Calculated properties

According to r2SCAN0, BaCdF₄ (barium cadmium fluoride) (space group Cmc2₁) has a net magnetic moment μ of 0.0 μB per atom.

At the rev-vdW-DF2 level, LiOH (space group P4/nmm) shows a net magnetic moment μ of 0.0 μB per atom.

According to r2SCAN+rVV10, Sr₂BN₂I (space group P6̄m2) has a net magnetic moment μ of 0.0 μB per atom.

At the r2SCAN+rVV10 level, CaRu₂SiAs (space group I4mm) shows a net magnetic moment μ of 0.0 μB per atom.

According to DFT-r2SCAN, Ni₈MnS₈ (nickel manganese sulfide) (space group Fm3̄m) has a net magnetic moment μ of 0.0 μB per atom.

At the DFT-r2SCAN level, Sr₂GaUO₆ (strontium gallium uranium oxide) (space group P2₁/c) shows a net magnetic moment μ of 0.0 μB per atom.

At the DFT-PBE level, the Eu-Au-In compound EuAuIn (space group Pnma) shows a net magnetic moment μ of 2.3 μB per atom.

According to r2SCAN+rVV10, TlVCl₃ (thallium vanadium chloride) (space group P6₃/mmc) has a net magnetic moment μ of 0.0 μB per atom.